{"formula": "B–Br pair (neutral atoms, isolated)", "case": "lowest electronic state found, relative to the separate atoms", "xc": "scalar-relativistic LDA", "remark": "not checked against measurements", "interatomic potential energy U(r) at r = 0.9 Å [eV]": 55.63, "interatomic potential energy U(r) at r = 1 Å [eV]": 33.24, "interatomic potential energy U(r) at r = 1.1 Å [eV]": 18.46, "interatomic potential energy U(r) at r = 1.2 Å [eV]": 8.905, "interatomic potential energy U(r) at r = 1.3 Å [eV]": 2.862, "interatomic potential energy U(r) at r = 1.4 Å [eV]": -0.878}
{"formula": "Ar–V pair (neutral atoms, isolated)", "case": "lowest electronic state found, relative to the separate atoms", "xc": "scalar-relativistic LDA", "remark": "not checked against measurements", "interatomic potential energy U(r) at r = 1.1 Å [eV]": 50.89, "interatomic potential energy U(r) at r = 1.2 Å [eV]": 34.12, "interatomic potential energy U(r) at r = 1.3 Å [eV]": 22.96, "interatomic potential energy U(r) at r = 1.4 Å [eV]": 15.36, "interatomic potential energy U(r) at r = 1.5 Å [eV]": 10.11, "interatomic potential energy U(r) at r = 1.6 Å [eV]": 6.439}
{"formula": "S–Cu pair (neutral atoms, isolated)", "case": "lowest electronic state found, relative to the separate atoms", "xc": "scalar-relativistic Hartree-Fock", "remark": "not checked against measurements", "interatomic potential energy U(r) at r = 0.2 Å [eV]": 8814.2, "interatomic potential energy U(r) at r = 0.25 Å [eV]": 5507.0, "interatomic potential energy U(r) at r = 0.3 Å [eV]": 3590.8, "interatomic potential energy U(r) at r = 0.35 Å [eV]": 2406.5, "interatomic potential energy U(r) at r = 0.4 Å [eV]": 1669.7, "interatomic potential energy U(r) at r = 0.45 Å [eV]": 1201.6}
{"formula": "Mg–Ag pair (neutral atoms, isolated)", "case": "lowest electronic state found, relative to the separate atoms", "xc": "scalar-relativistic ωB97M-V", "remark": "not checked against measurements", "interatomic potential energy U(r) at r = 1.1 Å [eV]": 63.08, "interatomic potential energy U(r) at r = 1.2 Å [eV]": 40.21, "interatomic potential energy U(r) at r = 1.3 Å [eV]": 25.93, "interatomic potential energy U(r) at r = 1.4 Å [eV]": 16.89, "interatomic potential energy U(r) at r = 1.5 Å [eV]": 11.07, "interatomic potential energy U(r) at r = 1.6 Å [eV]": 7.229}
{"formula": "As–Se pair (neutral atoms, isolated)", "case": "lowest electronic state found, relative to the separate atoms", "xc": "scalar-relativistic MP2", "remark": "not checked against measurements", "interatomic potential energy U(r) at r = 1.3 Å [eV]": 31.92, "interatomic potential energy U(r) at r = 1.4 Å [eV]": 19.11, "interatomic potential energy U(r) at r = 1.5 Å [eV]": 10.53, "interatomic potential energy U(r) at r = 1.6 Å [eV]": 4.874, "interatomic potential energy U(r) at r = 1.8 Å [eV]": -1.024, "interatomic potential energy U(r) at r = 2 Å [eV]": -2.774}
{"formula": "S–Ru pair (neutral atoms, isolated)", "case": "lowest electronic state found, relative to the separate atoms", "xc": "scalar-relativistic r²SCAN", "remark": "not checked against measurements", "interatomic potential energy U(r) at r = 0.25 Å [eV]": 7637.1, "interatomic potential energy U(r) at r = 0.3 Å [eV]": 5037.8, "interatomic potential energy U(r) at r = 0.35 Å [eV]": 3509.4, "interatomic potential energy U(r) at r = 0.4 Å [eV]": 2467.7, "interatomic potential energy U(r) at r = 0.45 Å [eV]": 1759.1, "interatomic potential energy U(r) at r = 0.5 Å [eV]": 1289.0}
{"formula": "B–Pb pair (neutral atoms, isolated)", "case": "lowest electronic state found, relative to the separate atoms", "xc": "scalar-relativistic LDA", "remark": "not checked against measurements", "interatomic potential energy U(r) at r = 0.2 Å [eV]": 6517.5, "interatomic potential energy U(r) at r = 0.25 Å [eV]": 4053.2, "interatomic potential energy U(r) at r = 0.3 Å [eV]": 2672.9, "interatomic potential energy U(r) at r = 0.35 Å [eV]": 1819.3, "interatomic potential energy U(r) at r = 0.4 Å [eV]": 1278.1, "interatomic potential energy U(r) at r = 0.45 Å [eV]": 926.4}
{"formula": "Ar–Hf pair (neutral atoms, isolated)", "case": "lowest electronic state found, relative to the separate atoms", "xc": "scalar-relativistic MP2", "remark": "not checked against measurements; lacks spin-orbit coupling, which matters here", "interatomic potential energy U(r) at r = 1 Å [eV]": 138.2, "interatomic potential energy U(r) at r = 1.1 Å [eV]": 92.37, "interatomic potential energy U(r) at r = 1.2 Å [eV]": 61.63, "interatomic potential energy U(r) at r = 1.3 Å [eV]": 42.03, "interatomic potential energy U(r) at r = 1.4 Å [eV]": 28.97, "interatomic potential energy U(r) at r = 1.5 Å [eV]": 20.15}
{"formula": "pair of neutral Li atoms in vacuum", "case": "lowest electronic state found, relative to the separate atoms", "xc": "scalar-relativistic Hartree-Fock", "remark": "not checked against measurements", "interatomic potential energy U(r) at r = 0.05 Å [eV]": 2026.2, "interatomic potential energy U(r) at r = 0.07 Å [eV]": 1319.4, "interatomic potential energy U(r) at r = 0.1 Å [eV]": 814.0, "interatomic potential energy U(r) at r = 0.125 Å [eV]": 592.8, "interatomic potential energy U(r) at r = 0.15 Å [eV]": 454.2, "interatomic potential energy U(r) at r = 0.2 Å [eV]": 293.7}
{"formula": "Ru–Cd pair (neutral atoms, isolated)", "case": "lowest electronic state found, relative to the separate atoms", "xc": "scalar-relativistic PBE0", "remark": "not checked against measurements", "interatomic potential energy U(r) at r = 0.35 Å [eV]": 8351.8, "interatomic potential energy U(r) at r = 0.4 Å [eV]": 5722.8, "interatomic potential energy U(r) at r = 0.45 Å [eV]": 4091.8, "interatomic potential energy U(r) at r = 0.5 Å [eV]": 3028.0, "interatomic potential energy U(r) at r = 0.6 Å [eV]": 1731.6, "interatomic potential energy U(r) at r = 0.7 Å [eV]": 998.6}
{"formula": "Zn–Ir pair (neutral atoms, isolated)", "case": "lowest electronic state found, relative to the separate atoms", "xc": "scalar-relativistic r²SCAN", "remark": "not checked against measurements; lacks spin-orbit coupling, which matters here", "interatomic potential energy U(r) at r = 1.6 Å [eV]": 9.747, "interatomic potential energy U(r) at r = 1.8 Å [eV]": 2.609, "interatomic potential energy U(r) at r = 2 Å [eV]": -0.119, "interatomic potential energy U(r) at r = 2.2 Å [eV]": -1.182}
{"formula": "Y–Ba pair (neutral atoms, isolated)", "case": "lowest electronic state found, relative to the separate atoms", "xc": "scalar-relativistic CCSD(T)", "remark": "not checked against measurements", "interatomic potential energy U(r) at r = 2.8 Å [eV]": 0.357}
{"formula": "pair of neutral Ne atoms in vacuum", "case": "lowest electronic state found, relative to the separate atoms", "xc": "scalar-relativistic LDA", "remark": "the same calculation in r2SCAN missed its lab check on noble gases' repulsion below 80 eV", "interatomic potential energy U(r) at r = 2.4 Å [eV]": -0.009, "interatomic potential energy U(r) at r = 2.6 Å [eV]": -0.020}
{"formula": "P–V pair (neutral atoms, isolated)", "case": "lowest electronic state found, relative to the separate atoms", "xc": "scalar-relativistic PBE0", "remark": "not checked against measurements", "interatomic potential energy U(r) at r = 1.6 Å [eV]": 1.714, "interatomic potential energy U(r) at r = 1.8 Å [eV]": -1.482, "interatomic potential energy U(r) at r = 2 Å [eV]": -2.490}
{"formula": "Cs–Re pair (neutral atoms, isolated)", "case": "lowest electronic state found, relative to the separate atoms", "xc": "scalar-relativistic MP2", "remark": "not checked against measurements", "interatomic potential energy U(r) at r = 0.5 Å [eV]": 4338.7, "interatomic potential energy U(r) at r = 0.6 Å [eV]": 2409.1, "interatomic potential energy U(r) at r = 0.7 Å [eV]": 1392.8, "interatomic potential energy U(r) at r = 0.8 Å [eV]": 829.3, "interatomic potential energy U(r) at r = 0.9 Å [eV]": 516.3, "interatomic potential energy U(r) at r = 1 Å [eV]": 330.0}
{"formula": "an isolated pair of neutral Si and P atoms", "case": "lowest electronic state found, relative to the separate atoms", "xc": "scalar-relativistic ωB97M-V", "remark": "not checked against measurements", "interatomic potential energy U(r) at r = 0.125 Å [eV]": 10666.6, "interatomic potential energy U(r) at r = 0.15 Å [eV]": 7830.7, "interatomic potential energy U(r) at r = 0.2 Å [eV]": 4565.2, "interatomic potential energy U(r) at r = 0.25 Å [eV]": 2868.4, "interatomic potential energy U(r) at r = 0.3 Å [eV]": 1924.9, "interatomic potential energy U(r) at r = 0.35 Å [eV]": 1370.6}